DFT results

Formula & Space group & System & Functional & Result \\
\hline
YScNi₂Al₄ & Amm2, #38 & - & MACE-MPA-0 (machine-learned potential) & heat of formation -0.64 eV per atom \\
Ca₄H₆BrCl & C2/m, #12 & (010) plane strained biaxially by +0.75% & SevenNet-0 (machine-learned potential) & cell volume per atom 14.8 A^3/atom \\